DFT results

r2SCAN+rVV10 and r2SCAN gives PtCr₂O₈ (C2/m) a polaron mass for electrons of 1.5 m_0 and a polaron-renormalised hole mass of 3.1 m_0.
r2SCAN gives Sc6Cu7Zn16 (Fm-3m) a number of electrons outside the atoms per formula unit of 0.12.
r2SCAN + SOC predicts that Sc₂HfCo₃ (P4/mmm) has a magnetic anisotropy energy density of -0.31 MJ/m³ and an E_MCA of -0.060 meV per magnetic atom.
r2SCAN gives La₂Fe₂B₂C (C2/m) (remark: The state that began with all its spins parallel has lost its moments, and lies 23 meV per spin above this order in r2SCAN, which is far less than parallel spins do in the model. So its spins don't follow the model, and none of these values can be relied on) a maximum spin-wave velocity of 63 km/s and a minimum magnon velocity v_min of 19 km/s.
r2SCAN + SOC predicts that BaAgSF (P4/nmm) has a S_undoped(900 K) of -488 μV/K.
DD-RSH-CAM gives Tb on Sr's site in matlockite-type SrClF (P4/nmm) (remark: further charges may be stable; 4f levels left out) a (0/-) defect level below the bottom of the conduction band of 0.30 eV.
r2SCAN + SOC gives MnPd₆Zn (P4/mmm) a local orbital moment on Mn for spin quantisation along the c axis of 0.014 μ_B and a μ_orb of Mn (spins ∥ a) of 0.015 μ_B.
r2SCAN gives Rb₂BiMoO₄(PO₄) (Ibca) (at 300 K) a phononic part of the thermal conductivity for heat flow along the crystallographic a axis of 0.85 W/(m·K).